Simulation summary

interstitial O in amorphous InGaZnO4, at a site where it rests at charge 0 as a peroxide ion, with O bonded to Ga at 2.05 Å, and O bonded to In at 2.15 Å, In at 2.21 Å, In at 2.65 Å by HISS (remark: a learned potential made the glass; not checked against measurements, and a related check on crystals missed; a single hole may be bound too weakly; one site in one model) => effective Hubbard correlation energy U of the defect -0.81 eV